1. Sr2HfTiO6 in Amm2: PBE d_max from Sr to its first coordination shell 3.205 Å
2. SrZn2N2 in P2/m, No. 10, under uniaxial strain of -1.6% in the [100] direction: r2SCAN d_max from Sr to its first coordination shell 3.411 Å, average strain perpendicular to the loading direction 0.475 %
3. SrTiO3 in Amm2, No. 38, under uniaxial strain of -3% in the [001] direction: PBE d_max from Sr to its first coordination shell 2.804 Å, average strain perpendicular to the loading direction 0.580 %